DFT results

Q: What does r2SCAN+U+rVV10 give for K₃NaCr₂Cl₉ (potassium sodium chromium chloride) in P3̄m1?
A: The other spins edge below the valence band top is 2.04 eV and the other spins edge above the conduction band bottom is 2.16 eV.

Task: estimate the r2SCAN+U+rVV10 result for MnF₅ (manganese fluoride) in P2₁.
Answer: other spins edge below the valence band top 0.55 eV and other spins edge above the conduction band bottom 2.19 eV

Q: What does r2SCAN+U give for Ac₂NiMnO₆ (actinium nickel manganese oxide) in C2/m?
A: The other spins edge below the valence band top is 0.60 eV and the other spins edge above the conduction band bottom is 1.32 eV.

Task: estimate the r2SCAN+U result for K3MgTi7O16 in P1.
Answer: other spins edge below the valence band top 3.02 eV and other spins edge above the conduction band bottom 0.02 eV

Task: estimate the DFT-r2SCAN result for Li₅AmO₆ (lithium americium oxide) in C2/m.
Answer: other spins edge below the valence band top 0.60 eV and other spins edge above the conduction band bottom 1.17 eV

Task: estimate the r2SCAN+U result for RbCe(SO4)2·H2O in P21/c.
Answer: other spins edge below the valence band top 2.25 eV and other spins edge above the conduction band bottom 0.89 eV

Q: What does r2SCAN+rVV10 give for C₆H₁₄ClGdN₁₀O₇ in P1̄?
A: The other spins edge below the valence band top is 0.01 eV and the other spins edge above the conduction band bottom is 0.17 eV.

Q: What does r2SCAN+U give for AgCu₂InF₈ (silver copper indium fluoride) in I4̄?
A: The other spins edge below the valence band top is 0.04 eV and the other spins edge above the conduction band bottom is 1.00 eV.

Task: estimate the r2SCAN+rVV10 result for Rb₃PaSb₃Se₈ in R3̄m.
Answer: other spins edge below the valence band top 1.22 eV and other spins edge above the conduction band bottom 0.11 eV

Q: What does r2SCAN+U give for Sr2Cu3O4Cl2 in I4/mmm?
A: The other spins edge below the valence band top is 0.58 eV and the other spins edge above the conduction band bottom is 0.03 eV.

Task: estimate the DFT-r2SCAN result for Na₂IrTeO₆ in R3.
Answer: other spins edge below the valence band top 0.20 eV and other spins edge above the conduction band bottom 1.61 eV

Q: What does DFT-r2SCAN give for AgBi₆O₄(AsO₄)₄ in P1̄?
A: The other spins edge below the valence band top is 0.27 eV and the other spins edge above the conduction band bottom is 2.87 eV.

Q: What does r2SCAN+rVV10 give for Na2NbI6 in R-3?
A: The other spins edge below the valence band top is 0.86 eV and the other spins edge above the conduction band bottom is 0.54 eV.

Task: estimate the r2SCAN+rVV10 result for C₁₀H₁₀MnN₈O₆ in P1̄.
Answer: other spins edge below the valence band top 1.24 eV and other spins edge above the conduction band bottom 0.02 eV

Q: What does r2SCAN+U give for Sc₂V₂O₇ (scandium vanadium oxide) in C2/m?
A: The other spins edge below the valence band top is 2.62 eV and the other spins edge above the conduction band bottom is 1.23 eV.

Task: estimate the r2SCAN+U result for litidionite (KNaCuSi₄O₁₀).
Answer: other spins edge below the valence band top 0.32 eV and other spins edge above the conduction band bottom 1.69 eV

Q: What does r2SCAN+rVV10 give for Rb₃AmP₂S₈ in P2₁?
A: The other spins edge below the valence band top is 0.14 eV and the other spins edge above the conduction band bottom is 1.90 eV.

Task: estimate the DFT-r2SCAN result for SrIrF₆ (strontium iridium fluoride) in C2/m.
Answer: other spins edge below the valence band top 0.25 eV and other spins edge above the conduction band bottom 2.47 eV

Q: What does DFT-r2SCAN give for YbCdTiSbO7 in Imma?
A: The other spins edge below the valence band top is 0.43 eV and the other spins edge above the conduction band bottom is 2.14 eV.

Q: What does r2SCAN+rVV10 give for C₂₆H₁₈Br₂Cl₂CuN₄O₆S₂ in P1̄?
A: The other spins edge below the valence band top is 0.03 eV and the other spins edge above the conduction band bottom is 0.64 eV.

Task: estimate the r2SCAN+rVV10 result for CrSnSe₃ (chromium tin selenide) in R3̄.
Answer: other spins edge below the valence band top 0.20 eV and other spins edge above the conduction band bottom 0.19 eV

Task: estimate the r2SCAN+U result for CsPuSnI₆ (cesium plutonium tin iodide) in P312.
Answer: other spins edge below the valence band top 0.12 eV and other spins edge above the conduction band bottom 1.71 eV

Q: What does r2SCAN+rVV10 give for Mg₂ScCl₆ (magnesium scandium chloride) in P1̄?
A: The other spins edge below the valence band top is 4.37 eV and the other spins edge above the conduction band bottom is 0.11 eV.

Q: What does r2SCAN+rVV10 give for Co(IO3)2·4H2O in P21/c?
A: The other spins edge below the valence band top is 0.72 eV and the other spins edge above the conduction band bottom is 0.50 eV.

Q: What does r2SCAN+rVV10 give for C22H36CoN6O12 in P-1?
A: The other spins edge below the valence band top is 0.38 eV and the other spins edge above the conduction band bottom is 0.22 eV.

Task: estimate the DFT-r2SCAN result for EuSnF₇ (europium tin fluoride) in P2₁.
Answer: other spins edge below the valence band top 1.10 eV and other spins edge above the conduction band bottom 3.74 eV

Q: What does r2SCAN+U give for gadolinium chromium borate in R32?
A: The other spins edge below the valence band top is 0.93 eV and the other spins edge above the conduction band bottom is 0.22 eV.

Task: estimate the r2SCAN+U result for Y₃VO₆ (yttrium vanadium oxide) in R3̄.
Answer: other spins edge below the valence band top 2.19 eV and other spins edge above the conduction band bottom 1.08 eV

Q: What does r2SCAN+U give for RaCo₂(AsO₄)₂ in R3̄?
A: The other spins edge below the valence band top is 0.27 eV and the other spins edge above the conduction band bottom is 0.19 eV.

Q: What does r2SCAN+U give for BaCuSi4O10 in P4/ncc?
A: The other spins edge below the valence band top is 0.57 eV and the other spins edge above the conduction band bottom is 1.69 eV.

Q: What does r2SCAN+U+rVV10 give for K6VBr8 in Fm-3m?
A: The other spins edge below the valence band top is 1.74 eV and the other spins edge above the conduction band bottom is 0.22 eV.

Task: estimate the DFT-r2SCAN result for AmS₂O₉ in P1̄.
Answer: other spins edge below the valence band top 0.02 eV and other spins edge above the conduction band bottom 0.84 eV